Ag2BeSnS4 in I-42m, (110) surface, ending in half a plane of Ag over S, from the bulk band edges | DFT-HSE06 | EA 4.90 eV
Ge₃Mg₂O₈ in C2/m, O-site N (NO), Wyckoff position 4i (0.1, 0, 0.37) | DFT-HSE06 (remark: further charges may be stable) | charge-state transition level (0/-1) referenced to the VBM 2.33 eV | charge-state transition level (0/-1) under the CBM 2.98 eV
C₈H₉CoNO₆ in P-1, (010) surface, top layer N, then H, from the bulk band edges | r2SCAN+rVV10 | IP 5.54 eV
NiO₆RuSr in C2, (001) surface, top layer a half-occupied layer of Sr, then 3 O | r2SCAN+U | surface energy σ 0.88 J/m^2
BiO₄Ta in Pnna, (101) surface, top layer Bi, then O | DFT-r2SCAN | Bi surface-atom displacement along the outward normal, referenced to the slab center -0.14 Å
Zn2SnSiP4 in I-4, interstitial H, in the growth that favours it most | r2SCAN with HSE06 band edges | energy of formation for net charge +1 with the electron chemical potential at the VBM 0.66 eV | energy of formation for net charge -1 with the electron chemical potential at the VBM 3.21 eV
Ge₃O₄ in P4₂/mbc, (110) surface, top layer Ge, then O, from the bulk band edges | DFT-HSE06 | EA 2.01 eV
icosahedral boron arsenide (AsB₆), (0001) surface, top layer 3 B, then As, from the bulk band edges | DFT-HSE06 | IP 6.85 eV